DFT results

Within rMGGAC, Zr4S5Se2Te (space group P3m1) (at 4 GPa) (remark: doubtful: the average over energy may be far from the value at the Fermi level itself, and can even change the other way) is found to have a mean density of states in a window of roughly ±0.4 eV centred on EF of 0.342 states/eV per atom.
Within DFT (PBEsol), Al2TiO5 (space group Pnnm) ((010) biaxial strain, ε = +3%) (remark: doubtful: two programs disagree under PBEsol) is found to have a strain energy of 16.58 meV/atom.